{"compound": "MoP", "space_group": "P-6m2", "system": "(11-20) surface, 6.4 Å film", "method": "DFT-PBE", "remark": "doubtful: it includes the strain energy of another functional's geometry", "surface energy [J/m^2]": 2.33}
{"compound": "B19′ NiTi", "system": "(010) face, thickness t = 9.9 Å", "method": "EAM (force field)", "surface energy [J/m^2]": 1.63}